## Sc2HfGaC (P4/mmm, tetragonal)
PBEsol results
(ρλ)_ab: 22.41 10⁻¹⁶ Ω m²
c-axis resistivity–mean free path product: 17.11 10⁻¹⁶ Ω m²
Voigt-Reuss-Hill Poisson ratio ν_VRH: 0.188
vL (polycrystal): 6.136 km/s
polycrystalline transverse sound velocity: 3.803 km/s
ΘD (elastic): 484.1 K

## MgMoRu2 (P4/mmm, tetragonal)
r²SCAN results
(ρλ)_ab: 10.37 10⁻¹⁶ Ω m²
c-axis resistivity–mean free path product: 31.55 10⁻¹⁶ Ω m²

## MoRu2Ni (P-6m2), at 1.5 GPa
r²SCAN results
(ρλ)_ab: 5.453 10⁻¹⁶ Ω m²
c-axis resistivity–mean free path product: 6.594 10⁻¹⁶ Ω m²

## CaTi2Ir2 (I4/mmm, tetragonal)
PBEsol results
(ρλ)_ab: 16.80 10⁻¹⁶ Ω m²
c-axis resistivity–mean free path product: 13.25 10⁻¹⁶ Ω m²
Voigt-Reuss-Hill Poisson ratio ν_VRH: 0.379
vL (polycrystal): 4.531 km/s
polycrystalline transverse sound velocity: 1.998 km/s
ΘD (elastic): 251.6 K

## Sc2HfIr2 (P-3m1)
PBEsol results
(ρλ)_ab: 14.61 10⁻¹⁶ Ω m²
c-axis resistivity–mean free path product: 11.93 10⁻¹⁶ Ω m²
Voigt-Reuss-Hill Poisson ratio ν_VRH: 0.326
vL (polycrystal): 4.443 km/s
polycrystalline transverse sound velocity: 2.257 km/s
ΘD (elastic): 280.7 K

## BaPt3P (P4mm, tetragonal)
PBEsol results
(ρλ)_ab: 17.42 10⁻¹⁶ Ω m²
c-axis resistivity–mean free path product: 11.89 10⁻¹⁶ Ω m²
Voigt-Reuss-Hill Poisson ratio ν_VRH: 0.366
vL (polycrystal): 3.781 km/s
polycrystalline transverse sound velocity: 1.738 km/s
ΘD (elastic): 219.1 K

## Y2CuNi (P4/mmm, tetragonal)
PBEsol results
(ρλ)_ab: 8.562 10⁻¹⁶ Ω m²
c-axis resistivity–mean free path product: 9.599 10⁻¹⁶ Ω m²
Voigt-Reuss-Hill Poisson ratio ν_VRH: 0.318
vL (polycrystal): 4.519 km/s
polycrystalline transverse sound velocity: 2.335 km/s
ΘD (elastic): 290.0 K

## CaNb2Ir2 (I4/mmm, tetragonal)
PBEsol results
(ρλ)_ab: 17.87 10⁻¹⁶ Ω m²
c-axis resistivity–mean free path product: 15.76 10⁻¹⁶ Ω m²
Voigt-Reuss-Hill Poisson ratio ν_VRH: 0.349
vL (polycrystal): 4.803 km/s
polycrystalline transverse sound velocity: 2.312 km/s
ΘD (elastic): 284.1 K

## TiZn2Ge (P4/mmm, tetragonal), on the lattice of HfZn2Ge
PBEsol results
(ρλ)_ab: 13.14 10⁻¹⁶ Ω m²
c-axis resistivity–mean free path product: 15.07 10⁻¹⁶ Ω m²

## CaPtAl2 (R3m, rhombohedral)
r²SCAN results
(ρλ)_ab: 13.15 10⁻¹⁶ Ω m²
c-axis resistivity–mean free path product: 15.12 10⁻¹⁶ Ω m²

## YAlGa (P-6m2), on the lattice of YAlSi
GAM results
remark: doubtful: it relaxed to a cell whose proportions differ from the given one's by over 8%
(ρλ)_ab: 16.82 10⁻¹⁶ Ω m²
c-axis resistivity–mean free path product: 10.58 10⁻¹⁶ Ω m²

## Au (Fm-3m), +1.5% uniaxial strain along [111]
optB86b-vdW results
(ρλ)_ab: 8.475 10⁻¹⁶ Ω m²
c-axis resistivity–mean free path product: 8.568 10⁻¹⁶ Ω m²

## Ta2Cu (I4/mcm)
PBEsol results
(ρλ)_ab: 14.45 10⁻¹⁶ Ω m²
c-axis resistivity–mean free path product: 13.11 10⁻¹⁶ Ω m²
Voigt-Reuss-Hill Poisson ratio ν_VRH: 0.304
vL (polycrystal): 4.790 km/s
polycrystalline transverse sound velocity: 2.543 km/s
ΘD (elastic): 338.7 K

## MoAs (P4/nmm), on the lattice of MoSi
PBEsol results
(ρλ)_ab: 7.968 10⁻¹⁶ Ω m²
c-axis resistivity–mean free path product: 10.76 10⁻¹⁶ Ω m²

## BaLaAu2Sn2 (P-3m1)
PBEsol results
(ρλ)_ab: 27.35 10⁻¹⁶ Ω m²
c-axis resistivity–mean free path product: 29.37 10⁻¹⁶ Ω m²
Voigt-Reuss-Hill Poisson ratio ν_VRH: 0.278
vL (polycrystal): 3.231 km/s
polycrystalline transverse sound velocity: 1.793 km/s
ΘD (elastic): 196.7 K

## Pd (R-3m, rhombohedral)
r²SCAN+rVV10 results
(ρλ)_ab: 3.965 10⁻¹⁶ Ω m²
c-axis resistivity–mean free path product: 7.891 10⁻¹⁶ Ω m²
ΔE vs. FCC: 21.82 meV per atom